{"formula": "rhombohedral Ba2 Ge1 In3", "sg": "R-3m, rhombohedral", "xc": "AM05", "volume [A^3/atom]": 28.3}
{"formula": "monoclinic C2 Li1 O2", "sg": "C2/m, monoclinic", "case": "-1% biaxial strain in the (010) plane", "xc": "DFT (PBEsol)", "strain energy [meV per atom]": 0.673, "mean in-plane normal stress in the tension-positive convention [GPa]": -0.985}
{"formula": "rhombohedral C4 Ta1 Ti2 V1", "sg": "R-3m, rhombohedral", "xc": "DFT (PBEsol)", "volume [A^3/atom]": 9.9}
{"formula": "monoclinic Ca2 Co1 Ni2", "sg": "C2/m, monoclinic", "xc": "DFT (PBEsol)", "remark": "not the ground state", "B0 [GPa]": 75}
{"formula": "Rb3K3Hg3TeSe2", "sg": "Imm2", "xc": "r2SCAN meta-GGA", "volume [A^3/atom]": 34.8}
{"formula": "SrLaRu2Sn2", "sg": "P4mm", "xc": "r2SCAN meta-GGA", "remark": "doubtful", "ab-plane electron-phonon resistivity at 300 K [μΩ cm]": 102.6, "c-axis electron-phonon resistivity at 300 K [μΩ cm]": 125.2, "electron-phonon coupling constant λ": 0.410, "electronic MFP λe (T = 300 K) [nm]": 2.563}
{"formula": "rhombohedral Au1 Ba2 F1 O2", "sg": "R-3m, rhombohedral", "case": "on the lattice of Ba2AgO2F", "xc": "HSE06 hybrid DFT", "calculated VBM–CBM gap [eV]": 3.76}
{"formula": "half-Heusler CoNbSb", "case": "on the lattice of CoZnSb", "xc": "r2SCAN meta-GGA", "remark": "doubtful: the cells may be in different spin or electronic states, so their differences needn't come from the stated change", "near-Fermi-level density of states (DOS, window half-width ≈ 0.2 eV) [states/eV per atom]": 1.034, "average Fermi velocity [10⁵ m/s]": 2.112, "Drude plasma energy ħω_p averaged over directions [eV]": 3.201, "direction-averaged ρλ [10⁻¹⁶ Ω m²]": 12.15}
{"formula": "monoclinic C1 Ge2 Pb3 Si2", "sg": "Cm, monoclinic", "xc": "PET-MAD-S 1.6 (machine-learned potential)", "volume [A^3/atom]": 24.8}
{"formula": "Cs2KCl3", "sg": "P-3m1", "xc": "evGW@r²SCAN", "calculated lowest direct band-gap energy E_dir [eV]": 8.558}
{"formula": "tetragonal Ga1 Ir2 Ti1", "sg": "I4/mmm, tetragonal", "xc": "r2SCAN meta-GGA", "volume [A^3/atom]": 14.3}
{"formula": "monoclinic Al3 Hf1 N3 Zr5", "sg": "Cm, monoclinic", "xc": "HSE06 hybrid DFT", "calculated VBM–CBM gap [eV]": 0.00}
{"formula": "rhombohedral As4 Ga2 In5 P3", "sg": "R3m, rhombohedral", "xc": "DFT (PBEsol)", "formation energy per atom [eV/atom]": -0.21}
{"formula": "NaTaOCl4", "sg": "C2", "xc": "BEEF-vdW", "calculated VBM–CBM gap [eV]": 3.02}
{"formula": "trigonal H6 Li1 Na2 Rh1", "sg": "P-3m1, trigonal", "case": "-0.8% biaxial strain in the (0001) plane", "xc": "HSE06 hybrid DFT", "calculated VBM–CBM gap [eV]": 3.93}
{"formula": "cubic Au1 Pb1 Sb1", "sg": "F-43m, cubic", "xc": "DFT (PBEsol)", "volume [A^3/atom]": 26.6}